Simulation summary

| compound | symmetry | method | compression modulus [GPa] |
|---|---|---|---|
| RuCu2Al3 intermetallic | No. 164 | PBEsol | 161 |